- α-cristobalite SiO2(101) surface with 4.9 single silanol groups per nm², band of the Si-O stretch of OH bonded to Si (mixed with the bend of OH bonded to Si; motion of the slab's own bonds; the higher in wavenumber of 2 such; one mode per cell) at the reacting site before the step Zr-O-H* + Hf(NMe2)4 → Zr-O-Hf(NMe2)3* + HNMe2 (earlier: ZrCl4 binds at O-H and loses Cl as HCl, then H2O replaces the grafted group's Cl with OH, releasing HCl (three times)), in-plane cell area of 1.6 nm²: rev-vdW-DF2 mean length of the stretching bonds 1.628 Å